Computed values

We ran hybrid DFT (HSE06) on interstitial Rh in 4H-SiC (space group P63mc) (4H polytype, charge 0, spin 1/2, about C1 symmetry, nucleus: Si with 4 C at 1.78 to 1.89 Å, 5.3 Å from the atom with the most spin) (remark: the isotropic part lacks core polarization) and found that its ²⁹Si isotropic hyperfine coupling constant is -19.2 MHz and its A_dip(²⁹Si) (A∥ = A_iso + 2A_dip) is -2.55 MHz.